Q: What does vdW-DF3-opt2 give for AsInSe [Pnma, #62]?
A: The net magnetic moment is 0.00 μB per atom.

Task: estimate the DFT (r2SCAN) result for TiFeB3 [Cmcm].
Answer: bulk modulus 238 GPa

Task: estimate the DFT (r2SCAN) result for In₂S₂Se [Cc, #9].
Answer: bulk modulus 24 GPa

Task: estimate the DFT (r2SCAN) result for USc2Ni9 [R-3m].
Answer: volume 13.2 Å³ per atom